First-principles data

Cu (Fm-3m, #225), Ru_Cu + N_i defect complex, 108-atom host supercell | r2SCAN meta-GGA (remark: not checked against measurements; only an order of magnitude, with no vibrational entropy) | log10 of the equilibrium association constant K = [XY]/([X][Y]) in dilute solution at 100 °C (pair and free-solute concentrations per host atom): 9.1 | log10 of the equilibrium association constant K = [XY]/([X][Y]) in dilute solution at 400 °C (pair and free-solute concentrations per host atom): 5.4